B2GP-PLYP-D3(BJ)//ωB97X-D3(BJ) run on unimolecular gas-phase decomposition of TaF5(CO) to TaF5 + CO (remark: not checked against measurements) finished: 0 K bond dissociation energy = 0.44 eV
PBE0-D3(BJ)//ωB97X-D3(BJ) run on gas-phase dissociative ionization e⁻ + SiF(NMe2) → SiF⁺ + NMe2 + 2 e⁻ (remark: not checked against measurements) finished: thermochemical threshold at 0 K = 11.55 eV